Calculated properties

AlPd₂ (I4/mmm), cell parameters taken from AlAu₂ by r²SCAN+SOC → electronic density of states near the Fermi level (within about 0.2 eV) 0.413 states/eV per atom, Fermi-surface average of vF 7.400 10⁵ m/s
BaAu (R-3m) by BEEF-vdW (remark: doubtful) → frequency of the lowest Γ-point optical mode (negative values denote imaginary frequencies) 34.28 cm-1
Sn2SSeTe2 (Pm) by r²SCAN+rVV10 → cell volume per atom 28.5 Å³ per atom
Li₃ScPd₄ (Im-3m) by DFT (PBEsol) → longitudinal acoustic velocity (polycrystalline average) 4.576 km/s, polycrystalline transverse sound velocity 2.398 km/s, ΘD (elastic) 331.2 K